{"compound": "RuOCl2", "space_group": "Immm", "system": "evaluated at temperature T = 300 K", "method": "r2SCAN+rVV10", "remark": "These force constants put the top of the spectrum at 860 cm⁻¹, where frozen waves give 912, so the fit is doubtful", "median free path of the heat carriers [nm]": 78, "median speed of heat-carrying phonons [km/s]": 3.9, "median lifetime of heat-carrying phonons [ps]": 18}
{"compound": "VCrGa2O6", "space_group": "R3", "system": "evaluated at temperature T = 600 K", "method": "r2SCAN+U", "median free path of the heat carriers [nm]": 15, "median speed of heat-carrying phonons [km/s]": 4.0, "median lifetime of heat-carrying phonons [ps]": 3.3}
{"compound": "CuYSrS3", "space_group": "Pnma", "system": "evaluated at temperature T = 300 K", "method": "r2SCAN meta-GGA", "median free path of the heat carriers [nm]": 19, "median speed of heat-carrying phonons [km/s]": 2.3, "median lifetime of heat-carrying phonons [ps]": 8.9}
{"compound": "PbO2", "space_group": "Pnma", "system": "evaluated at temperature T = 600 K", "method": "r2SCAN meta-GGA", "median free path of the heat carriers [nm]": 7.5, "median speed of heat-carrying phonons [km/s]": 2.2, "median lifetime of heat-carrying phonons [ps]": 3.6}